DFT results

Calculations on the (110) surface of Ba4Cu3Ge20 (Pm-3n) (ending in BaCu over Ge) with r²SCAN yield a work function Φ of 3.82 eV.
Calculations on the Nb4NiP (100) surface (P4/mcc, #124) (P-terminated, with Nb beneath) with r²SCAN yield a work function Φ of 4.45 eV.
With r²SCAN, we obtain for the SrRhPt (011) surface (Imma, #74) (terminated by half a layer of Pt, with Sr beneath) a work function Φ of 2.50 eV.
Calculations on the Zr4Ir2N (100) surface (Fd-3m, #227) (terminated by half a layer of Zr, with Zr beneath) with r²SCAN yield a work function Φ of 3.35 eV.
Calculations on the CaCu5-type YbNi5 (10-11) surface (terminated by half a layer of Ni, with Ni and Ni beneath) with r²SCAN yield a work function Φ of 4.26 eV.
Calculations on the LaMn4Al8 (110) surface (I4/mmm, #139) (terminated by 2 Al, with 2 Al and 2 Mn beneath) with r²SCAN yield a work function Φ of 4.05 eV.
With r²SCAN, we obtain for the (10-10) surface of La3NiIr2Zn3 (P-62m) (ending in half a plane of Zn over Ir) a work function Φ of 3.40 eV.
With r²SCAN, we obtain for the (111) surface of C15 ScAl2 (Fd-3m) (ending in Sc over Al) a work function Φ of 3.58 eV.
Calculations on the CaLaCuAl7 (112) surface (P4mm, #99) (terminated by half a layer of Al, with Al and CaLaAl4 beneath) with r²SCAN yield a work function Φ of 3.91 eV.
Calculations on the LaRuSi2 (10-1) surface (P21/m, #11) (La-terminated, with Ru beneath) with r²SCAN yield a work function Φ of 2.67 eV.
Calculations on the (110) surface of HgCd2O3 (Imm2) (ending in half a plane of Hg over O) with r²SCAN yield a work function Φ of 6.03 eV.
With r2SCAN+rVV10, we obtain for the Sn3Te4 (0001) surface (R-3m, #166) (Te-terminated, with Sn beneath) a work function Φ of 4.98 eV.
Calculations on the LuAgSn (11-21) surface (P-62m, #189) (terminated by 2 Sn, with 2 Lu beneath) with r²SCAN yield a work function Φ of 4.22 eV.
Calculations on the cubic perovskite EuPdH3 (111) surface (terminated by half a layer of Pd, with EuH3 beneath) with r²SCAN yield a work function Φ of 2.61 eV.
With r²SCAN, we obtain for the (100) surface of Co3S4 (Fd-3m) (ending in Co over 2 S) a work function Φ of 5.28 eV.
With r²SCAN, we obtain for the Tb3Al2 (100) surface (P42/mnm, #136) (terminated by half a layer of Tb, with 2 Al beneath) a work function Φ of 3.26 eV.
Calculations on the AlTi7N8 (311) surface (Fm-3m, #225) (AlTi3-terminated, with 4 N beneath) with r²SCAN yield a work function Φ of 3.43 eV.
With r²SCAN, we obtain for the (100) surface of D03 Fe3Ga (Fm-3m) (ending in 2 Fe over FeGa) a work function Φ of 3.85 eV.
Calculations on the Ba2CaReO6 (111) surface (P-1, #2) (terminated by half a layer of Ca, with Ba beneath) with r²SCAN yield a work function Φ of 1.79 eV.
Calculations on the anti-ThCr2Si2-type Gd2BiO2 (001) surface (terminated by half a layer of Bi, with Gd beneath) with r²SCAN yield a work function Φ of 5.32 eV.
Calculations on the Ti4NiIr3 (001) surface (I4/mmm, #139) (terminated by half a layer of Ir, with 2 Ti, NiIr, 2 Ti, 2 Ir and 2 Ti beneath) with r²SCAN yield a work function Φ of 4.04 eV.
Calculations on the Zr4CN (101) surface (I41md, #109) (terminated by half a layer of N, with Zr and Zr2C beneath) with r²SCAN yield a work function Φ of 3.93 eV.
With r²SCAN, we obtain for the (110) surface of ScCu4In (F-43m) (ending in ScCu2In over 2 Cu) a work function Φ of 4.02 eV.
Calculations on the YIrSi3 (001) surface (I4mm, #107) (terminated by half a layer of Y, with Si beneath) with r²SCAN yield a work function Φ of 3.66 eV.